{"formula": "HfZrO4", "sg": "Pc", "case": "Sc on Hf's site next to interstitial H, net spin 0 μB at charge 0 and 1 μB at charge -1", "xc": "r²SCAN", "remark": "one charge is never the lowest (negative U); one charge would lose its carrier to a band; the host also self-traps holes; from an extrapolated curve; such barriers missed their lab check, and real ones can be far lower", "classical hole-capture energy barrier from the crossing of the configuration-coordinate curves, initial charge -1 [eV]": 2.11}
{"formula": "rutile titanium dioxide", "sg": "P4₂/mnm", "case": "Co dopant on a Ti site (Co_Ti), total spin moment of 1 μB in the 0 charge state and 2 μB in the -1 charge state, with a metastable structure in the -1 charge state", "xc": "r²SCAN", "remark": "the same atoms are lower as another defect; a lower electronic state was found; depends on the cell's size; such barriers missed their lab check, and real ones can be far lower", "classical barrier for electron capture at charge state 0 (configuration-coordinate diagram) [eV]": 0.13, "E_b (Marcus), electron capture, q = 0 [eV]": 0.14}
{"formula": "beta-Ga2O3", "sg": "C2/m", "case": "C on O's site next to a vacancy of O, on the O site with 4 Ga neighbours at a mean 2.01 Å and the O site with 3 Ga neighbours at a mean 1.87 Å, net spin 0 μB at charge +2 and 1 μB at charge +1, in a metastable form at charge +1", "xc": "DD-r2SCAN", "remark": "one charge is never the lowest (negative U); one vibration describes it poorly; the host also self-traps holes; such barriers missed their lab check, and real ones can be far lower", "classical hole-capture energy barrier from the crossing of the configuration-coordinate curves, initial charge +1 [eV]": 1.11}
{"formula": "4H-silicon carbide", "sg": "P6₃mc", "case": "Si-site vacancy paired with an As dopant on a Si site (V_Si–As_Si), Si_k–Si_k site pair, M(q = -1) = 2 μ_B, M(q = -2) = 1 μ_B", "xc": "DD-r2SCAN", "remark": "the spin is unsure; from an extrapolated curve; such barriers missed their lab check, and real ones can be far lower", "classical barrier for electron capture at charge state -1 (configuration-coordinate diagram) [eV]": 0.29}
{"formula": "wurtzite aluminum nitride", "sg": "P6₃mc", "case": "Al-site vacancy paired with a Sc dopant on an Al site (V_Al–Sc_Al), total spin moment of 1 μB in the -2 charge state and 0 μB in the -3 charge state, with a metastable structure in the -2 charge state", "xc": "DD-r2SCAN", "remark": "such barriers missed their lab check, and real ones can be far lower", "classical barrier for electron capture at charge state -2 (configuration-coordinate diagram) [eV]": 1.78, "E_b (Marcus), electron capture, q = -2 [eV]": 1.70, "hole capture barrier from Marcus theory (initial charge state -3) [eV]": 1.71}
{"formula": "monoclinic zirconia", "sg": "P2₁/c", "case": "Zr interstitial (Zrᵢ), spin-polarized, total moment 0 μB at charge state +4 and 1 μB at charge state +3", "xc": "HSE06", "remark": "an unsure charge correction; from an extrapolated curve; such barriers missed their lab check, and real ones can be far lower", "classical barrier for electron capture at charge state +4 (configuration-coordinate diagram) [eV]": 0.73}
{"formula": "diamond cubic Si", "sg": "Fd-3m", "case": "Bi on Si's site next to interstitial C, net spin 1 μB at charge 0 and 0 μB at charge -1", "xc": "r²SCAN", "remark": "from an extrapolated curve; such barriers missed their lab check, and real ones can be far lower", "classical hole-capture energy barrier from the crossing of the configuration-coordinate curves, initial charge -1 [eV]": 1.02}
{"formula": "C", "sg": "Fd-3m", "case": "N on C's site, net spin 1 μB at charge 0 and 0 μB at charge -1", "xc": "DD-r2SCAN", "remark": "from an extrapolated curve; such barriers missed their lab check, and real ones can be far lower", "classical barrier for electron capture at charge state 0 (configuration-coordinate diagram) [eV]": 0.18}
{"formula": "m-hafnium oxide", "case": "W dopant on a Hf site paired with a Si dopant on a Hf site (W_Hf–Si_Hf), total spin moment of 2 μB in the 0 charge state and 1 μB in the -1 charge state, with a metastable structure in the -1 charge state", "xc": "HISS", "remark": "such barriers missed their lab check, and real ones can be far lower", "classical barrier for electron capture at charge state 0 (configuration-coordinate diagram) [eV]": 0.01, "E_b (Marcus), electron capture, q = 0 [eV]": 0.01}
{"formula": "theta-alumina", "case": "Al-site vacancy (V_Al), on Al bonded to 4 O at 1.77 Å on average, magnetization 1 μB per cell at charge -2 and 0 μB per cell at charge -3", "xc": "r²SCAN", "remark": "an unsure charge correction; such barriers missed their lab check, and real ones can be far lower", "classical barrier for electron capture at charge state -2 (configuration-coordinate diagram) [eV]": 1.24, "E_b (Marcus), electron capture, q = -2 [eV]": 1.76, "hole capture barrier from Marcus theory (initial charge state -3) [eV]": 0.04}
{"formula": "β-silicon nitride", "case": "H interstitial paired with a C dopant on a N site (Hᵢ–C_N), N site surrounded by 3 Si atoms averaging 1.74 Å away, m_tot(q = -1) = 1 μB, m_tot(q = -2) = 0 μB, q = -2 not in its ground-state configuration", "xc": "HSE06", "remark": "one charge is never the lowest (negative U); the pair isn't bound at some charges; such barriers missed their lab check, and real ones can be far lower", "classical barrier for electron capture at charge state -1 (configuration-coordinate diagram) [eV]": 0.25, "E_b (Marcus), electron capture, q = -1 [eV]": 0.23, "hole capture barrier from Marcus theory (initial charge state -2) [eV]": 2.05}
{"formula": "hexagonal gallium nitride", "case": "Ga-site vacancy paired with an In dopant on a Ga site (V_Ga–In_Ga), spin-polarized, total moment 1 μB at charge state -2 and 0 μB at charge state -3", "xc": "HISS", "remark": "from an extrapolated curve; such barriers missed their lab check, and real ones can be far lower", "classical hole-capture energy barrier from the crossing of the configuration-coordinate curves, initial charge -3 [eV]": 1.78}
{"formula": "tetragonal germanium dioxide", "case": "Hg dopant on a Ge site (Hg_Ge), spin-polarized, total moment 2 μB at charge state 0 and 1 μB at charge state -1", "xc": "HISS", "remark": "from an extrapolated curve; such barriers missed their lab check, and real ones can be far lower", "classical barrier for electron capture at charge state 0 (configuration-coordinate diagram) [eV]": 0.96}
{"formula": "bixbyite indium oxide", "sg": "Ia3̄", "case": "Na dopant on an In site (Na_In), on In bonded to 6 O at 2.19 Å on average, magnetization 1 μB per cell at charge +1 and 0 μB per cell at charge 0", "xc": "DD-r2SCAN", "remark": "the same atoms are lower as another defect; the carrier changes its orbital on the way; the host also self-traps holes; from an extrapolated curve; such barriers missed their lab check, and real ones can be far lower", "classical hole-capture energy barrier from the crossing of the configuration-coordinate curves, initial charge 0 [eV]": 0.00}
{"formula": "InGaZnO4", "sg": "P2/m", "case": "Li on Zn's site next to Si on Ga's site, with its cations ordered, net spin 1 μB at charge +1 and 0 μB at charge 0", "xc": "HSE06", "remark": "such barriers missed their lab check, and real ones can be far lower", "classical barrier for electron capture at charge state +1 (configuration-coordinate diagram) [eV]": 0.39}
{"formula": "α-quartz silica", "case": "P dopant on a Si site paired with a C dopant on an O site (P_Si–C_O), spin-polarized, total moment 0 μB at charge state +3 and 1 μB at charge state +2", "xc": "HSE06", "remark": "one charge is never the lowest (negative U); the pair isn't bound at some charges; an unsure charge correction; one vibration describes it poorly; such barriers missed their lab check, and real ones can be far lower", "classical hole-capture energy barrier from the crossing of the configuration-coordinate curves, initial charge +2 [eV]": 0.06, "hole capture barrier from Marcus theory (initial charge state +2) [eV]": 0.09}
{"formula": "A-lanthanum oxide", "case": "Cr dopant on a La site (Cr_La), spin-polarized, total moment 2 μB at charge state +1 and 3 μB at charge state 0", "xc": "HSE06", "remark": "from an extrapolated curve; such barriers missed their lab check, and real ones can be far lower", "classical barrier for electron capture at charge state +1 (configuration-coordinate diagram) [eV]": 0.09}
{"formula": "zinc-blende GaAs", "sg": "F-43m", "case": "Si on As's site next to a vacancy of Ga, net spin 0 μB at charge -2 and 1 μB at charge -3", "xc": "r²SCAN", "remark": "the pair isn't bound at some charges; such barriers missed their lab check, and real ones can be far lower", "classical barrier for electron capture at charge state -2 (configuration-coordinate diagram) [eV]": 0.01, "E_b (Marcus), electron capture, q = -2 [eV]": 0.01, "hole capture barrier from Marcus theory (initial charge state -3) [eV]": 1.32}
{"formula": "zinc-blende InP", "sg": "F-43m", "case": "Cu on In's site, net spin 2 μB at charge 0 and 1 μB at charge -1", "xc": "DD-r2SCAN", "remark": "from an extrapolated curve; such barriers missed their lab check, and real ones can be far lower", "classical hole-capture energy barrier from the crossing of the configuration-coordinate curves, initial charge -1 [eV]": 0.22}
{"formula": "bixbyite yttrium oxide", "case": "Sb dopant on an Y site (Sb_Y), on Y bonded to 6 O at 2.28 Å on average, magnetization 1 μB per cell at charge +1 and 0 μB per cell at charge 0", "xc": "HISS", "remark": "one charge is never the lowest (negative U); such barriers missed their lab check, and real ones can be far lower", "classical barrier for electron capture at charge state +1 (configuration-coordinate diagram) [eV]": 0.57, "E_b (Marcus), electron capture, q = +1 [eV]": 0.45}
{"formula": "zincblende Si₀.₅Ge₀.₅", "case": "Si-site vacancy paired with a B dopant on a Si site (V_Si–B_Si), ordered compound, not a random alloy, M_tot(q = -1) = 2 μB, M_tot(q = -2) = 1 μB", "xc": "HSE06", "remark": "the spin is unsure; the pair isn't bound at some charges; such barriers missed their lab check, and real ones can be far lower", "classical barrier for electron capture at charge state -1 (configuration-coordinate diagram) [eV]": 0.43, "E_b (Marcus), electron capture, q = -1 [eV]": 0.01, "hole capture barrier from Marcus theory (initial charge state -2) [eV]": 0.57}
{"formula": "rhombohedral lanthanum aluminate", "case": "Fe dopant on an Al site (Fe_Al), spin-polarized, total moment 5 μB at charge state 0 and 4 μB at charge state -1", "xc": "r²SCAN", "remark": "from an extrapolated curve; such barriers missed their lab check, and real ones can be far lower", "classical barrier for electron capture at charge state 0 (configuration-coordinate diagram) [eV]": 0.04}